Compound; Space group; Case; Functional; Remark; Result
Sr3Cu4Al2; C2/m; (110) facet, 8.0 Å thick film; DFT-r2SCAN; -; electronic density of states near the Fermi level (within about 0.2 eV) 0.639 states/eV per atom
CsAgSe4; P212121; (010) facet, 8.9 Å thick film; DFT-r2SCAN; doubtful: the cell's symmetry or starting geometry may have kept it from a lower structure; E_vac − E_CBM 3.83 eV
AgTeF6; Fm-3m; (110) facet, 9.1 Å thick film; DFT-r2SCAN; doubtful; workfunction 6.42 eV
Sc2ZrO; Cmmm; (100) surface, 9.5 Å film; DFT (LDA); -; electronic density of states near the Fermi level (within about 0.2 eV) 1.144 states/eV per atom
FeCu8; I4/mmm; (100) facet, 7.6 Å thick film; HSE12; "not the ground state; doubtful"; spin polarisation near the Fermi level -0.91 %
Cs2BaCd2Se4; C2/m; (010) facet, 6.7 Å thick film; DFT-r2SCAN; -; ionization potential 3.43 eV
PdAgF4; C2/m; (100) facet, 14.3 Å thick film; DFT-PBEsol; -; theoretical electronic band gap 0.00 eV
CaTi2O4; Cmcm; Y atom occupying a Ca lattice site (Y_{Ca}), 1-in-6 replacement; PET-OMat-S (machine-learned potential); -; substitutional energy -0.06 eV